| Crystal | Symmetry | Case | Functional | Result |
|---|---|---|---|---|
| Mn2LaB6 | Immm | - | r²SCAN | magnitude of the Mn quadrupole coupling constant 17.9 MHz; highest Mn NQR frequency 4.98 MHz |
| AuAgYCa | F-43m | Mössbauer signal from 197Au nuclei | r²SCAN | quadrupole splitting (QS) at the Au site 0.00 mm/s |
| BeLiFrF4 | P2_1/c | - | r²SCAN | avg. Bader charge (Fr) 0.95 e; avg. Bader charge (Li) 0.91 e; avg. Bader charge (Be) 1.78 e; avg. Bader charge (F) -0.91 e |
| GaScBa | P4/nmm | - | r²SCAN | formation energy from the elements -0.45 eV atom⁻¹ |
| Cs2IrO2F4 | C2/m | - | r²SCAN | net spin moment 0.00 Bohr magnetons per atom |
| ZrPu2Cs3Te6 | C2/m | - | r²SCAN+rVV10 | V/N 38.9 A^3/atom |
| TlKSiS3 | C2/m | - | r²SCAN+rVV10 | conduction-band density-of-states effective mass 1.4 m_e; electron effective density of states (Nc) at 300 K 4.2e+19 cm⁻³; gap to the next-higher conduction band 1.07 eV; mh* 1.0 m_e; effective hole mass for density of states calculations 2.2 m_e; effective valence band density of states (300 K) 8.2e+19 cm⁻³ |
| Au5PtBa6 | Cmmm | - | r²SCAN | unscreened intraband plasma energy 4.63 eV; lowest principal unscreened plasma frequency 4.42 eV; energy of the lowest-lying plasmon 8.96 eV; αs (opaque sample) 50 %; T_lum (film thickness 10 nm) 52 %; width of the hyperbolic region 0.00 eV |
| ZrHf4Sc4 | C2/m | - | r²SCAN | imaginary part of the interband dielectric function at 3 eV 13; imaginary part of the interband dielectric function at 5 eV 7.0 |
| LiCe2N3 | Immm | - | r²SCAN shifted to the HSE06 gap | long-wavelength limit of the optical refractive index n∞ 2.84; high-frequency dielectric constant ε∞ 8.07; RI at 589 nm 3.20; Δn (long-wavelength limit) 0.093; birefringence at 589 nm 0.129; energy at which direct absorption first reaches 1 per micrometre 2.50 eV |
| ordered CsSe0.5S0.5 | P2_1/c | - | r²SCAN+rVV10 | nearest-neighbour Se–S distance 2.29 Å; nearest-neighbour Cs–S distance 3.38 Å |
| In4Ti2Zr | I4/mmm | - | r²SCAN | magnitude of the Ti quadrupole coupling constant 18.0 MHz; highest Ti NQR frequency 3.86 MHz; electric field gradient Vzz at In -10.5 ×10²¹ V/m²; indium electric field gradient (EFG) asymmetry parameter 0.38; magnitude of the In quadrupole coupling constant 195 MHz; highest In NQR frequency 32.1 MHz |